According to r2SCAN-D4//ωB97X-D3(BJ), the gas-phase dissociative electron attachment e⁻ + SnCl3(OtBu) → SnCl2(OtBu)⁻ + Cl (remark: not checked against measurements) has a minimum energy thermochemically required for the reaction at 0 K of -0.09 eV.

At the B2GP-PLYP-D3(BJ)//ωB97X-D3(BJ) level, the gas-phase dissociative ionization e⁻ + GaH(OMe)2 → GaH(OMe)⁺ + OCH3 + 2 e⁻ (remark: not checked against measurements) shows a minimum energy thermochemically required for the reaction at 0 K of 10.93 eV.

According to r2SCAN-D4//ωB97X-D3(BJ), the gas-phase dissociative ionization e⁻ + Ta(NMe2)4 → Ta(NMe2)3 + NMe2⁺ + 2 e⁻ (remark: not checked against measurements; a ground state's spin is unsure; the ion is taken intact, though it has a lower isomer) has a minimum energy thermochemically required for the reaction at 0 K of 12.06 eV.

According to r2SCAN-D4//ωB97X-D3(BJ), the gas-phase dissociative ionization e⁻ + Si(nPr)F2 → SiF2 + nPr⁺ (rearranged) + 2 e⁻ (remark: not checked against measurements) has a minimum energy thermochemically required for the reaction at 0 K of 9.01 eV.

According to ωB97M-V//ωB97X-D3(BJ), the gas-phase electron-impact dissociative ionization e + BH₂(NCO) → BH(NCO)⁺ + H + 2e (remark: not checked against measurements) has a minimum energy thermochemically required for the reaction at 0 K of 11.23 eV.

At the r2SCAN-D4//ωB97X-D3(BJ) level, the gas-phase dissociative ionization e⁻ + Se(NH2)(OiPr) → Se(NH2)⁺ + OiPr + 2 e⁻ (remark: not checked against measurements) shows a minimum energy thermochemically required for the reaction at 0 K of 10.72 eV.

At the r2SCAN-D4//ωB97X-D3(BJ) level, the gas-phase ion-pair formation e⁻ + SiHMe3 → SiHMe2⁺ + CH3⁻ + e⁻ (remark: not checked against measurements) shows a minimum energy thermochemically required for the reaction at 0 K of 10.53 eV.

At the CCSD(T)//ωB97X-D3(BJ) level, dissociative electron attachment to gas-phase Ga(O₂CH) giving O₂CH⁻ and Ga (remark: not checked against measurements) shows a minimum energy thermochemically required for the reaction at 0 K of 1.32 eV.

According to r2SCAN-D4//ωB97X-D3(BJ), the gas-phase dissociative ionization e⁻ + SnMe2(NH2) → SnMe(NH2)⁺ + CH3 + 2 e⁻ (remark: not checked against measurements) has a minimum energy thermochemically required for the reaction at 0 K of 9.06 eV.

At the CCSD(T)//ωB97X-D3(BJ) level, the gas-phase dissociative ionization e⁻ + SiH2Et → SiH2⁺ + C2H5 + 2 e⁻ (remark: not checked against measurements) shows a minimum energy thermochemically required for the reaction at 0 K of 11.67 eV.

At the ωB97M-V//ωB97X-D3(BJ) level, the gas-phase dissociative electron attachment e⁻ + Co(NH2)(chd) → Co(NH2)⁻ + chd (chd: 1,3-cyclohexadiene) (remark: not checked against measurements; a ground state's spin is unsure) shows a minimum energy thermochemically required for the reaction at 0 K of 0.86 eV.

At the PBE0-D3(BJ)//ωB97X-D3(BJ) level, the gas-phase dissociative electron attachment e⁻ + Rh(C5Me5)(C2H4) → Rh(C2H4) + C5Me5⁻ (remark: not checked against measurements) shows a minimum energy thermochemically required for the reaction at 0 K of 1.93 eV.

According to r2SCAN-D4//ωB97X-D3(BJ), the gas-phase electron-impact dissociative ionization e + POF₃ → POF₂⁺ + F + 2e (remark: not checked against measurements) has a minimum energy thermochemically required for the reaction at 0 K of 16.03 eV.

According to B2GP-PLYP-D3(BJ)//ωB97X-D3(BJ), the gas-phase dissociative ionization e⁻ + SiH3(NsBu2) → SiH3 + NsBu2⁺ (rearranged) + 2 e⁻ (remark: not checked against measurements) has a minimum energy thermochemically required for the reaction at 0 K of 8.18 eV.

At the B2GP-PLYP-D3(BJ)//ωB97X-D3(BJ) level, the gas-phase dissociative electron attachment e⁻ + ZnMe(hmds) → ZnMe + hmds⁻ (hmds: bis(trimethylsilyl)amido) (remark: not checked against measurements) shows a minimum energy thermochemically required for the reaction at 0 K of 1.55 eV.

According to CCSD(T)//ωB97X-D3(BJ), the gas-phase dissociative ionization e⁻ + AlMe(NMe2) → Al(NMe2)⁺ + CH3 + 2 e⁻ (remark: not checked against measurements) has a minimum energy thermochemically required for the reaction at 0 K of 9.54 eV.

According to PBE0-D3(BJ)//ωB97X-D3(BJ), ion-pair production of I⁻ and the loosely bound complex [GeH₂]⁺ from GeH₂I by electron impact in the gas phase (remark: not checked against measurements) has a minimum energy thermochemically required for the reaction at 0 K of 7.84 eV.

According to PBE0-D3(BJ)//ωB97X-D3(BJ), the gas-phase dissociative ionization e⁻ + 4-NCC6H4NH2 → C7H5N2 (SMILES N#Cc1ccc([NH])cc1) + H⁺ + 2 e⁻ (parent molecule: 4-aminobenzonitrile) has a minimum energy thermochemically required for the reaction at 0 K of 17.53 eV.

According to r2SCAN-D4//ωB97X-D3(BJ), the gas-phase dissociative electron attachment e⁻ + GeH2Et2 → GeH2Et⁻ + C2H5 (remark: not checked against measurements) has a minimum energy thermochemically required for the reaction at 0 K of 1.49 eV.

According to PBE0-D3(BJ)//ωB97X-D3(BJ), the gas-phase dissociative electron attachment e⁻ + (SiMe2OMe)2O → CH3OSi(CH3)OSi(CH3)2OCH3⁻ + CH3 (parent molecule: 1,3-dimethoxytetramethyldisiloxane) (remark: not checked against measurements) has a minimum energy thermochemically required for the reaction at 0 K of 2.77 eV.

According to B2GP-PLYP-D3(BJ)//ωB97X-D3(BJ), the gas-phase ion-pair formation e⁻ + AlOCl2 → AlOCl⁺ + Cl⁻ + e⁻ (remark: not checked against measurements) has a minimum energy thermochemically required for the reaction at 0 K of 9.61 eV.

At the B2GP-PLYP-D3(BJ)//ωB97X-D3(BJ) level, the gas-phase dissociative ionization e⁻ + MoOCl(OMe) → MoCl(OMe) + O⁺ + 2 e⁻ (remark: not checked against measurements) shows a minimum energy thermochemically required for the reaction at 0 K of 20.59 eV.

According to r2SCAN-D4//ωB97X-D3(BJ), dissociative electron attachment to gas-phase In(NCO) giving In⁻ + NCO (remark: not checked against measurements; an atom's spin-orbit lowering may be too small) has a minimum energy thermochemically required for the reaction at 0 K of 3.65 eV.

According to B2GP-PLYP-D3(BJ)//ωB97X-D3(BJ), the gas-phase dissociative ionization e⁻ + AlMe2(hfac) → AlMe(hfac) + CH3⁺ + 2 e⁻ (hfac: hexafluoroacetylacetonato) (remark: not checked against measurements) has a minimum energy thermochemically required for the reaction at 0 K of 12.37 eV.

At the ωB97M-V//ωB97X-D3(BJ) level, the Pb(OH)₂⁺ + OH⁻ channel in the electron-impact ion-pair dissociation of gas-phase Pb(OH)₃ (remark: not checked against measurements) shows a minimum energy thermochemically required for the reaction at 0 K of 8.68 eV.

According to CCSD(T)//ωB97X-D3(BJ), the gas-phase dissociative ionization e⁻ + AsO2I → AsOI⁺ + O + 2 e⁻ (remark: not checked against measurements) has a minimum energy thermochemically required for the reaction at 0 K of 12.57 eV.

According to r2SCAN-D4//ωB97X-D3(BJ), the gas-phase DEA reaction SiHF₂Br + e⁻ → SiHF₂⁻ + Br (remark: not checked against measurements) has a minimum energy thermochemically required for the reaction at 0 K of 2.65 eV.

At the ωB97M-V//ωB97X-D3(BJ) level, the gas-phase dissociative ionization e⁻ + hfac → CF3C(O)CHCO + CF3⁺ + 2 e⁻ (parent molecule: the neutral radical of the hexafluoroacetylacetonato ligand) (remark: not checked against measurements) shows a minimum energy thermochemically required for the reaction at 0 K of 9.91 eV.

At the ωB97M-V//ωB97X-D3(BJ) level, the gas-phase dissociative electron attachment e⁻ + n-C4H10 → CH3CHCH2CH3⁻ + H (parent molecule: butane) (remark: not checked against measurements) shows a minimum energy thermochemically required for the reaction at 0 K of 4.32 eV.

At the r2SCAN-D4//ωB97X-D3(BJ) level, the dissociative attachment process e + OsOCl₃ → O⁻ + OsCl₃ in the gas phase (remark: not checked against measurements) shows a minimum energy thermochemically required for the reaction at 0 K of 3.95 eV.

According to CCSD(T)//ωB97X-D3(BJ), the gas-phase dissociative electron attachment e⁻ + SiBr4 → SiBr3 + Br⁻ (remark: not checked against measurements) has a minimum energy thermochemically required for the reaction at 0 K of 0.48 eV.

According to PBE0-D3(BJ)//ωB97X-D3(BJ), the gas-phase DEA reaction AlCl(PH₃) + e⁻ → Al(PH₃)⁻ + Cl (remark: not checked against measurements) has a minimum energy thermochemically required for the reaction at 0 K of 4.27 eV.